DFT results

wurtzite GaN (P63mc), As on N's site next to Fe on Ga's site, in its lowest form at each charge by DD-r2SCAN (remark: not checked against measurements) => lowest principal value of the elastic dipole (positive if it expands the crystal) (charge +1, Fermi level at the valence band top) 11.2 eV, middle principal value of the elastic dipole (positive if it expands the crystal) (charge +1, Fermi level at the valence band top) 25.3 eV, highest principal value of the elastic dipole (positive if it expands the crystal) (charge +1, Fermi level at the valence band top) 25.3 eV